Q: What does DFT-PBEsol give for Mo45Si30O25 as a non-crystalline solid (melted and then quenched) (remark: its elements have begun to separate, so it may depend on the cell's size; a learned potential made the glass)?
A: The O-to-closest-O separation (typ.) is 2.53 Å, the O-to-closest-Si separation (typ.) is 1.65 Å, the O-to-closest-Mo separation (typ.) is 2.17 Å, the Si-to-closest-Si separation (typ.) is 2.61 Å, the Si-to-closest-Mo separation (typ.) is 2.48 Å and the Mo-to-closest-Mo separation (typ.) is 2.61 Å.

Q: What does DFT-PBEsol give for Ti45Al30O25 as a non-crystalline solid (melted and then quenched) (remark: a learned potential made the glass)?
A: The O-to-closest-O separation (typ.) is 2.58 Å, the O-to-closest-Al separation (typ.) is 3.18 Å, the O-to-closest-Ti separation (typ.) is 1.97 Å, the Al-to-closest-Al separation (typ.) is 2.61 Å, the Al-to-closest-Ti separation (typ.) is 2.69 Å and the Ti-to-closest-Ti separation (typ.) is 2.79 Å.

Task: estimate the DFT-PBEsol result for amorphous Ti54Al36O10 (melt-quenched) (remark: a learned potential made the glass).
Answer: O-to-closest-O separation (typ.) 2.74 Å, O-to-closest-Al separation (typ.) 3.07 Å, O-to-closest-Ti separation (typ.) 1.98 Å, Al-to-closest-Al separation (typ.) 2.62 Å, Al-to-closest-Ti separation (typ.) 2.67 Å and Ti-to-closest-Ti separation (typ.) 2.72 Å

Task: estimate the DFT-PBEsol result for Mo54N36O10 as a non-crystalline solid (melted and then quenched) (remark: not fully relaxed; a learned potential made the glass).
Answer: O-to-closest-O separation (typ.) 2.69 Å, O-to-closest-N separation (typ.) 2.62 Å, O-to-closest-Mo separation (typ.) 2.02 Å, N-to-closest-N separation (typ.) 2.71 Å, N-to-closest-Mo separation (typ.) 2.01 Å and Mo-to-closest-Mo separation (typ.) 2.64 Å